First-principles data

a-InZnO (In:Zn = 5:1), O atom (bonded to 4 In at 2.07 to 2.36 Å) (the lower in coupling of 2 such), sample 3, generated by quenching, no defect introduced by r2SCAN with semicore states (remark: such values missed their lab check; a learned potential made the glass) -> ¹⁷O quadrupolar coupling constant C_Q 2.10 MHz
amorphous indium gallium zinc oxide with an atomic ratio of In:Ga:Zn = 2:3:1, O atom (bonded to 2 In and 1 Ga at 1.80 to 2.21 Å), sample 6, generated by quenching, no defect introduced by LAK on r2SCAN geometries (remark: such values missed their lab check; a learned potential made the glass) -> ¹⁷O quadrupolar coupling constant C_Q 4.65 MHz
a-InZnO (In:Zn = 1:3), O atom (bonded to 1 In and 2 Zn; to 2 In and 2 Zn without the defect; 3.93 Å from the defect) at an O vacancy holding one H (charge -1; as H on metal; the missing O was bonded to 1 In and 3 Zn; nearest metals Zn at 1.3 Å, In at 2.0 Å, Zn at 2.1 Å, Zn at 2.3 Å and Zn at 3.1 Å) by HSE06 on r2SCAN geometries (remark: such values missed their lab check; a learned potential made the glass; it may ionize in a larger cell; metals trap two of the electrons, and in HSE06 such forms are almost never as stable as charge +1) -> ¹⁷O quadrupolar coupling constant C_Q 3.78 MHz
a-InGaO (In:Ga = 3:1), O atom (bonded to 4 In; 3.75 Å from the defect) at an O vacancy (charge +2; the missing O was bonded to 4 In; nearest metals In at 2.2 Å, In at 2.4 Å, In at 2.7 Å, In at 2.7 Å and In at 3.3 Å) by HSE06 on r2SCAN geometries (remark: such values missed their lab check; a learned potential made the glass; includes a lasting rearrangement of the glass) -> ¹⁷O quadrupolar coupling constant C_Q -2.75 MHz
a-GaZnO (Ga:Zn = 5:1), O atom (bonded to 3 Ga; 2.43 Å from the defect) at an O vacancy holding two H (charge 0; as two H on metals; the missing O was bonded to 3 Ga; nearest metals Ga at 1.7 Å, Ga at 1.9 Å, Ga at 2.3 Å, Ga at 3.3 Å and Ga at 3.4 Å) by DFT-r2SCAN (remark: such values missed their lab check; a learned potential made the glass) -> ¹⁷O quadrupolar coupling constant C_Q 6.29 MHz, EFG asymmetry parameter η 0.11
amorphous indium gallium zinc oxide with an atomic ratio of In:Ga:Zn = 1:1:2, O atom (bonded to 2 Ga and 2 Zn; to 2 Ga and 1 Zn without the defect; 3.01 Å from the defect) at an O vacancy (charge 0; the missing O was bonded to 2 In and 1 Ga; nearest metals Ga at 1.5 Å, In at 1.7 Å, In at 2.2 Å, Ga at 3.3 Å and Ga at 3.5 Å) by HSE06 on r2SCAN geometries (remark: such values missed their lab check; a learned potential made the glass) -> ¹⁷O quadrupolar coupling constant C_Q 3.26 MHz
a-GaZnO (Ga:Zn = 2:1), O atom (bonded to 3 Ga; 2.82 Å from the defect) at an O vacancy with one H 3.4 Å away (charge +1; as H on metal; the missing O was bonded to 2 Ga and 1 Zn; the metals nearest to the vacant site are Ga at 1.7 Å, Ga at 2.0 Å, Zn at 2.1 Å, Ga at 3.3 Å and Zn at 3.4 Å) by DFT-r2SCAN (remark: such values missed their lab check; a learned potential made the glass) -> ¹⁷O quadrupolar coupling constant C_Q 5.37 MHz, EFG asymmetry parameter η 0.83
amorphous In-Ga oxide (In:Ga = 1:2), O atom (bonded to 2 In and 1 Ga; 3.79 Å from the defect) at an O vacancy holding one H (charge +1; as H on metal; the missing O was bonded to 3 Ga; nearest metals Ga at 1.6 Å, Ga at 2.8 Å, Ga at 2.9 Å, In at 3.1 Å and Ga at 3.5 Å) by DFT-r2SCAN (remark: such values missed their lab check; a learned potential made the glass) -> ¹⁷O quadrupolar coupling constant C_Q 5.66 MHz, EFG asymmetry parameter η 0.07
amorphous indium gallium zinc oxide with an atomic ratio of In:Ga:Zn = 2:1:3, O atom (bonded to 1 Ga and 3 Zn at 1.84 to 2.15 Å), sample 6, generated by quenching, no defect introduced by r2SCAN with semicore states (remark: such values missed their lab check; a learned potential made the glass) -> ¹⁷O quadrupolar coupling constant C_Q -3.14 MHz
amorphous indium gallium zinc oxide with an atomic ratio of In:Ga:Zn = 3:2:1, O atom (bonded to 1 Ga and 3 Zn at 1.85 to 2.20 Å), sample 6, generated by quenching, no defect introduced by r2SCAN with semicore states (remark: such values missed their lab check; a learned potential made the glass; the sign means little, as η is near 1) -> ¹⁷O quadrupolar coupling constant C_Q -3.20 MHz
amorphous indium gallium zinc oxide with an atomic ratio of In:Ga:Zn = 1:3:6, O atom (bonded to 4 Zn; 3.04 Å from the defect) at an O vacancy (charge 0; the missing O was bonded to 2 Ga and 2 Zn; nearest metals Ga at 1.5 Å, Zn at 1.6 Å, Zn at 2.3 Å, Ga at 2.7 Å and Ga at 3.5 Å) by DFT-r2SCAN (remark: such values missed their lab check; a learned potential made the glass) -> ¹⁷O quadrupolar coupling constant C_Q 1.44 MHz, EFG asymmetry parameter η 0.54
a-InGaO (In:Ga = 1:1), O atom (bonded to 2 In and 1 Ga at 1.81 to 2.17 Å), sample 6, generated by quenching, no defect introduced by r2SCAN with semicore states (remark: such values missed their lab check; a learned potential made the glass) -> ¹⁷O quadrupolar coupling constant C_Q 4.66 MHz
a-InZnO (In:Zn = 1:1), O atom (bonded to 3 In and 1 Zn at 1.99 to 2.29 Å), sample 5, generated by quenching, no defect introduced by r2SCAN with semicore states (remark: such values missed their lab check; a learned potential made the glass) -> ¹⁷O quadrupolar coupling constant C_Q 2.85 MHz
non-crystalline Ga2O3, O atom (bonded to 3 Ga; 2.72 Å from the defect) at an O vacancy with one H 2.5 Å away (charge -1; as H on metal; the missing O was bonded to 3 Ga; the metals nearest to the vacant site are Ga at 1.1 Å, Ga at 1.6 Å, Ga at 2.5 Å, Ga at 3.1 Å and Ga at 3.4 Å) by DFT-r2SCAN (remark: such values missed their lab check; a learned potential made the glass; metals trap two of the electrons) -> ¹⁷O quadrupolar coupling constant C_Q 6.51 MHz, EFG asymmetry parameter η 0.33
amorphous indium gallium zinc oxide with an atomic ratio of In:Ga:Zn = 1:4:1, O atom (bonded to 3 Ga and 1 Zn; 3.20 Å from the defect) at interstitial H (charge -1; as H on metal; nearest metals Ga at 1.6 Å, Ga at 1.6 Å, Ga at 2.5 Å, Ga at 3.1 Å and Ga at 3.3 Å) by LAK on r2SCAN geometries (remark: such values missed their lab check; a learned potential made the glass; usually not the lowest form at this charge; includes a lasting rearrangement of the glass) -> ¹⁷O quadrupolar coupling constant C_Q 1.12 MHz
amorphous In-Zn oxide (In:Zn = 1:2), O atom (bonded to 2 In and 2 Zn at 1.94 to 2.18 Å), defect-free, quenched sample 7 by LAK on r2SCAN geometries (remark: such values missed their lab check; a learned potential made the glass) -> ¹⁷O quadrupolar coupling constant C_Q -2.11 MHz
a-InGaO (In:Ga = 2:1), O atom (bonded to 4 In; 2.58 Å from the defect) at an O vacancy holding one H (charge +1; as H on metal; the missing O was bonded to 3 In and 1 Ga; nearest metals In at 2.2 Å, In at 2.2 Å, In at 2.2 Å, Ga at 2.3 Å and Ga at 4.0 Å) by DFT-r2SCAN (remark: such values missed their lab check; a learned potential made the glass) -> ¹⁷O quadrupolar coupling constant C_Q 1.10 MHz, EFG asymmetry parameter η 0.61
amorphous In-Ga oxide (In:Ga = 1:5), O atom (bonded to 3 Ga at 1.85 to 1.91 Å), defect-free, quenched sample 4 by LAK on r2SCAN geometries (remark: such values missed their lab check; a learned potential made the glass) -> ¹⁷O quadrupolar coupling constant C_Q 5.01 MHz
amorphous InGaZnO4 cooled from the melt at 3 K/ps, O atom (neighbours Zn at 1.90 Å (which has 5 O), Zn at 2.00 Å (4 O), In at 2.13 Å (5 O); 2.42 Å from the defect) at an O vacancy with one H 2.4 Å away (charge -1; as H on metal; the missing O was bonded to 2 Ga and 1 Zn; the metals nearest to the vacant site are Zn at 1.4 Å, Ga at 1.4 Å, Ga at 2.0 Å, Zn at 3.4 Å and Zn at 3.7 Å) by HSE06 on r2SCAN geometries (remark: such values missed their lab check; a learned potential made the glass; it may ionize in a larger cell; metals trap two of the electrons, and in HSE06 such forms are almost never as stable as charge +1) -> ¹⁷O quadrupolar coupling constant C_Q -2.55 MHz, EFG asymmetry parameter η 0.24
amorphous indium gallium zinc oxide with an atomic ratio of In:Ga:Zn = 1:2:1, O atom (bonded to 1 In and 2 Ga; 3.78 Å from the defect) at an O vacancy with two H 2.2 and 4.7 Å away (charge +2; as one H on metal and a hydroxyl; the missing O was bonded to 2 In, 1 Ga and 1 Zn; the metals nearest to the vacant site are Zn at 2.0 Å, Ga at 2.1 Å, In at 2.5 Å, In at 2.9 Å and Ga at 3.2 Å) by HSE06 on r2SCAN geometries (remark: such values missed their lab check; a learned potential made the glass) -> ¹⁷O quadrupolar coupling constant C_Q 5.77 MHz
a-GaZnO (Ga:Zn = 1:1), O atom (bonded to 2 Ga and 2 Zn; to 2 Ga and 1 Zn without the defect; 2.77 Å from the defect) at an O vacancy holding one H (charge -1; as H on metal; the missing O was bonded to 2 Ga and 1 Zn; nearest metals Ga at 1.2 Å, Ga at 1.7 Å, Zn at 2.7 Å, Ga at 3.5 Å and Zn at 3.6 Å) by DFT-r2SCAN (remark: such values missed their lab check; a learned potential made the glass; metals trap two of the electrons) -> ¹⁷O quadrupolar coupling constant C_Q 3.65 MHz, EFG asymmetry parameter η 0.83
amorphous indium gallium zinc oxide with an atomic ratio of In:Ga:Zn = 2:1:2, O atom (bonded to 2 Ga and 1 Zn; 2.50 Å from the defect) at interstitial H (charge +1; as a hydroxyl; nearest metals Ga at 2.5 Å, Ga at 2.5 Å, Zn at 2.6 Å, In at 2.7 Å and In at 2.7 Å) by HSE06 on r2SCAN geometries (remark: such values missed their lab check; a learned potential made the glass; includes a lasting rearrangement of the glass) -> ¹⁷O quadrupolar coupling constant C_Q 5.40 MHz
a-InZnO (In:Zn = 1:5), O atom (bonded to 4 Zn; 3.37 Å from the defect) at an O vacancy (charge 0; the missing O was bonded to 4 Zn; nearest metals Zn at 1.7 Å, Zn at 1.7 Å, Zn at 1.8 Å, Zn at 2.4 Å and Zn at 3.2 Å) by HSE06 on r2SCAN geometries (remark: such values missed their lab check; a learned potential made the glass) -> ¹⁷O quadrupolar coupling constant C_Q -2.41 MHz
amorphous indium gallium zinc oxide with an atomic ratio of In:Ga:Zn = 5:1:3, O atom (bonded to 4 In; 2.89 Å from the defect) at an O vacancy holding one H (charge -1; as H on metal; the missing O was bonded to 2 In and 2 Zn; nearest metals Zn at 1.7 Å, Zn at 2.0 Å, In at 2.3 Å, In at 2.4 Å and Ga at 3.5 Å) by DFT-r2SCAN (remark: such values missed their lab check; a learned potential made the glass; it may ionize in a larger cell; metals trap two of the electrons, and in HSE06 such forms are almost never as stable as charge +1) -> ¹⁷O quadrupolar coupling constant C_Q -3.11 MHz, EFG asymmetry parameter η 0.65